Simulation summary

| formula | space group | case | theory | remark | result |
|---|---|---|---|---|---|
| CaZn2SeO6 | R3 | - | DD-r²SCANH | - | calculated E_gap 4.78 eV |
| Sn2CP4 | Aea2 | - | rev-vdW-DF2 | doubtful: the gap is so narrow that the bands may be crossed or inverted | calculated E_gap 0.09 eV |
| AlLiS2 | I-42d | - | r²SCAN+rVV10 | - | electron band mass 0.42 m₀ |
| Sn5SSe3Te | R3m | - | DFT-PBEsol | - | calculated E_gap 0.00 eV |
| PtCaP | I4_1md | - | DFT-HSE06 | without LO-TO splitting | ω_max(Γ) 371 cm⁻¹ |
| Ga2LuAlS6 | R3 | - | DFT-PBEsol | - | lowest ω_opt(Γ) (< 0 if imaginary) 69.65 cm⁻¹; ⟨ε∞⟩ 9.189; long-wavelength index of refraction (isotropic average) 3.031 |
| HfZrGe2Sb2 | P4mm | - | BEEF-vdW | - | volume per atom 21.3 Å³/atom |
| C2ClNO | P-1 | P = 3 GPa | rVV10 | - | volume per atom 14.2 Å³/atom |